DFT results

compound	symmetry	case	theory	remark	result
gaseous BiI⁻	-	doublet, anion of: bismuth monoiodide	ωB97X-D3(BJ)	a ground state's spin is unsure	ZPE 0.010 eV; ω_e 159 cm^-1
aqueous conversion of [Co(NH2OH)(H2O)5]²⁺ (octahedral, quartet, ligand bound by 1 O on N, protonated at amine N) to [Co(NH2OH)(H2O)5]²⁺ (octahedral, quartet, ligand bound by 1 amine N, protonated at O on N)	-	ligand, in any protonation state: hydroxylamine	ωB97M-V/SMD//B3LYP-D4 with 12 explicit outer waters and a learned potential's vibrations	not checked against measurements; unsure by about 10 kJ/mol	standard Gibbs energy difference (products − reactants) at 25 °C 4.0 kJ/mol
cubic aluminium	Fm-3m	tungsten replacing aluminum at the pure edge (1/2)⟨110⟩ dislocation, Burgers vector 1/2⟨110⟩, line along ⟨112⟩, glide plane (111), one defect per 9.8 Å of line	PBEsol	-	d_NN(W) in the bulk 2.77 angstrom; Lowdin charge of W, bulk 0.06 e
bare Si(100), with buckled dimers (p(2×2))	-	N atom (bonded to H and 2 C) of intact adsorbed pyrrole, coverage 0.85 per nm²	r2SCAN ΔSCF on r2SCAN+rVV10 geometries	not checked against measurements	core-level N 1s binding-energy shift (relative to N bonded to H and 2 C in gaseous pyrrole) -2.56 eV; initial-state part of the N 1s shift (relative to N bonded to H and 2 C in gaseous pyrrole) -0.29 eV; final-state (screening) part of the N 1s shift (relative to N bonded to H and 2 C in gaseous pyrrole) -2.27 eV
t-tellurium	-	ruthenium in an interstitial position	HSE06	-	Ru–Te nearest-neighbour bond length for charge +2 2.54 angstrom; Ru–Te nearest-neighbour bond length for charge +1 2.54 angstrom; Ru–Te nearest-neighbour bond length for charge 0 2.56 angstrom; Ru–Te nearest-neighbour bond length for charge -1 2.49 angstrom
tetragonal tungsten hemiboride	I4/mcm	r2SCAN structure	PBEsol + Boltzmann transport with a constant mean free path	the same calculation in r2SCAN missed its lab check; the lattice has imaginary phonons at 295 K in one or more functionals	n_H(295 K) from the magnitude of the mean Hall coefficient 5.45 ×10²² cm⁻³; Hall-effect mobility at 295 K per nm of carrier mean free path 1.44 cm² V⁻¹ s⁻¹
amorphous 10:1:1 indium-gallium-zinc oxide	-	O atom (bonded to 4 In; 2.92 Å from the defect) (the higher in coupling of 2 such) at an O vacancy holding two H (charge +2; as one H on metal and a hydroxyl; the missing O was bonded to 4 In; nearest metals In at 2.1 Å, In at 2.2 Å, In at 2.3 Å, In at 2.3 Å and In at 3.4 Å)	HSE06 on r2SCAN geometries	such values missed their lab check; a learned potential made the glass	¹⁷O NMR quadrupolar coupling parameter C_Q 2.01 MHz
otherwise clean (110)-oriented AlAs surface	-	reaction AsH3(g) + CH3* → AsH2* + CH4(g) (exchange with a surface group; the molecule's H atom bonds to the surface group's C atom, and the rest of the molecule stays on the surface) at a surface Al atom, a neighbouring As bears H, 1.36 nm² cell	RPBE//r2SCAN+rVV10	not checked against measurements	ΔE_ads before reaction (negative if bound) -0.28 eV; ΔE_rxn from the separated reactants to the separated products -0.36 eV; reaction energy ΔE, separated reactants → adsorbed products (before desorption) -0.20 eV; energy of desorption of the gaseous product -0.15 eV
elementary step Hf(NH)I* → Hf(NH)* + I* at the Hf/N-terminated (100) surface of HfN	-	-	harmonic transition-state theory on r2SCAN+rVV10//rev-vdW-DF2	the same calculation in rev-vdW-DF2 missed its lab check on barriers; the program warned about an electronic state; close to its periodic image, so may depend on the cell's size	log₁₀ of the forward rate constant k_f (s⁻¹) at 200 °C 3.7; log₁₀ of the forward rate constant k_f (s⁻¹) at 300 °C 5.3; log₁₀ of the forward rate constant k_f (s⁻¹) at 400 °C 6.3; log10 of the reverse rate constant in s⁻¹ at 300 °C, per site at unit coverages 11.4
reduced-density amorphous SiO2	-	reaction Si-O + H2O → Si-OH + H-O of one molecule with one Si-O bond, at one 1.63 Å bond picked for a low transition state, with the attacked Si bonded to 4 O, and the leaving O to 2 Si at an angle of 125° to the bond	r2SCAN on r2SCAN+rVV10 geometries	barely checked against measurements; the glass is a bond-switching model; probably about 0.2 eV too low, to judge by coupled cluster on molecules	E(TS) − E(free molecule) − E(empty glass) 0.56 eV; transition-state energy above the molecule's lowest state beside the bond 0.95 eV
O at the Σ3 (111)[1-10] symmetric tilt grain boundary in bcc Mo	-	interstitial, 1.45 solute atoms per nm²	LAK + Landauer transport	the same calculation in r2SCAN missed its lab check on pure metals' clean boundaries; may not be converged	RA_doped − RA_clean 0.054 fΩ m²; areal resistance 0.858 fΩ m²; average reflection probability R 49.9 %; ballistic Landauer conductance per unit area 0.5815 ×10¹⁵ S/m²
Br–Ru pair (neutral atoms, isolated)	-	lowest electronic state found, head-on collision, by centre-of-mass energy	scalar-relativistic ωB97M-V	not checked against measurements	r_min at 1 eV 1.809 angstrom; r_min at 3 eV 1.736 angstrom; r_min at 10 eV 1.586 angstrom; r_min at 30 eV 1.380 angstrom; r_min at 100 eV 1.125 angstrom; r_min at 300 eV 0.890 angstrom
amorphous In-Ga-O with In:Ga = 3:1	-	O atom (neighbours Ga at 1.86 Å (which has 4 O), In at 2.13 Å (5 O), In at 2.21 Å (5 O); 2.43 Å from the defect) at an O vacancy (charge +2; the missing O was bonded to 3 In and 1 Ga; nearest metals In at 2.2 Å, Ga at 2.3 Å, In at 2.3 Å, In at 2.8 Å and Ga at 3.1 Å), 1 eV broadening, energy scale calibrated to ZnO's measured peak	r2SCAN with a full core hole	not checked against measurements; a learned potential made the glass	O K-edge absorption cross section at the 1st of 2 peaks 1.11 Mb; σ_peak (O K-edge, 2nd of 2 peaks) 0.77 Mb
Si(OEt)4 adsorbed on TiN(111), with a full layer of O in the places of the next N, and H on one O in three	-	coverage 0.62 per nm², intact	r2SCAN+rVV10	an idealized termination	total Bader charge summed over the adsorbate atoms, net of nuclear charge 0.03 e; work function change upon adsorption -0.45 eV
clean Si(001)-(2×1) surface	-	reaction Si3H8(g) → SiH(SiH3)2* + H* (dissociative adsorption) at neighbouring atoms of two dimers in one row (bare Ge and bare Ge), 2.36 nm² cell	RPBE//r2SCAN+rVV10	r2SCAN+rVV10 missed its lab check on barriers; a state with two lone dangling bonds may have a lower, spin-polarized form	activation energy from the adsorbed state 0.56 eV; energy of the transition state above the separated reactants 0.79 eV; activation energy for the back reaction 1.38 eV; maximum uphill energy along the reaction pathway, from any state to any later one 0.79 eV
gas-phase reaction V(iBu)4 → V(iBu)3 + iBu	-	-	r2SCAN-D4//PBE0-D3(BJ)	-	bond dissociation enthalpy at 298 K 181.5 kJ/mol
reaction RuO3(OH)* + H* → RuO3* + H2O* on Ru/Si-terminated CsCl-type RuSi(110)	-	-	r2SCAN+rVV10//rev-vdW-DF2	the same calculation in rev-vdW-DF2 missed its lab check; the saddle is only one stage's, and another may be higher; DFT didn't follow the whole path; a reactant or product has no intact minimum	energy barrier measured from the isolated adsorbed reactants 2.06 eV
interstitial O2 in a-InGaZnO with In:Ga:Zn = 4:1:1	-	at a site beside a void where it rests at charge 0 as a triplet O2 molecule, with O bonded to no metal, and O bonded to no metal, Fermi level at the conduction band minimum, against O2 gas	HISS	a learned potential made the glass; not checked against measurements, and a related check on crystals missed; without dispersion; one site in one model	energy required to form the defect in charge state 0 1.18 eV; energy required to form the defect in charge state -1 -0.28 eV; energy required to form the defect in charge state -2 -1.50 eV
layered hexagonal AlN doped with 25 cat% Sc, held flat	-	clamped to the wurtzite phase's (0001) plane at +2% biaxial strain, one quasi-random Al36Sc12N48 cell	LDA	not checked against measurements	unit-cell edge length a 3.267 angstrom; unit-cell dimension along the c axis 4.315 angstrom
reaction Co(iPr-dad)2(g) + 2 SiH3CH3(g) → CoSi2(s) + 8/3 CH3CCH(g) + 2 CH3CN(g) + 2 C2H4(g) + 2 HCN(g) + 26/3 H2(g)	-	iPr-dad: 1,4-diisopropyl-1,4-diazabutadiene	rev-vdW-DF2	this method missed its lab check, putting depositions too far uphill	electronic energy of reaction 12.53 eV; ΔG_rxn (200 °C, each gas at 1 bar) 0.67 eV; ΔG_rxn (300 °C, each gas at 1 bar) -1.40 eV; ΔG_rxn (400 °C, each gas at 1 bar) -3.47 eV
non-crystalline Al2O3 with 7.2 surface OH groups per square nanometer	-	reaction [C6H6N]* + WF6 → F* + [C6H6N]WF5 at a full inhibitor layer of aniline (bound by aniline + OH* → C6H6N* + H2O; 4.5 per nm²), 1.11 nm² cell, gas at 10 Pa	transition-state theory on r2SCAN+rVV10	not checked against measurements; from a constrained structure, not a true saddle; one patch of a glass that a learned potential made; the slab has a lower form; the top may be a constrained point on the way into the layer; with estimated vibrations	k_B T² d ln k/dT for the reaction from the adsorbed state at 400 °C 1.46 eV; log10 of the pre-exponential factor for the reaction from the adsorbed state in s⁻¹ at 400 °C 11.0; log10[k(400 °C)/s⁻¹] for the adsorbed precursor state reacting 0.1; log10 of the reactive uptake coefficient at 400 °C -14.2
the gas-phase dissociative electron attachment e⁻ + BCl2(PH3) → BCl2⁻ + PH3	-	-	PBE0-D3(BJ)//ωB97X-D3(BJ)	not checked against measurements	thermodynamic energy threshold E_thr at 0 K -0.14 eV
amorphous 3:2:1 indium-gallium-zinc oxide	-	O atom (bonded to 3 In and 1 Ga; 3.95 Å from the defect) at an O vacancy (charge 0; the missing O was bonded to 3 In and 1 Ga; nearest metals In at 1.4 Å, Ga at 2.1 Å, In at 2.3 Å, In at 2.6 Å and Zn at 3.3 Å)	r2SCAN	not checked against measurements; a learned potential made the glass; it may ionize in a larger cell; with the core hole its sign may differ	O 1s BE shift (initial state only) vs. mean O BE of the defect-free film 0.59 eV; initial-state O 1s core-level binding energy shift relative to the same atom in the defect-free structure 0.39 eV
wurtzite GaN with Lu on 33.3% of the cation sites	-	(0001) film at -3% biaxial strain, one quasi-random Ga32Lu16N48 cell	r2SCAN+rVV10	-	average effective coordination number of Ga 4.0; average bond length l_av of Ga 1.947 angstrom; average effective coordination number of Lu 4.0; average bond length l_av of Lu 2.145 angstrom; average effective coordination number of N 3.7; average bond length l_av of N 1.990 angstrom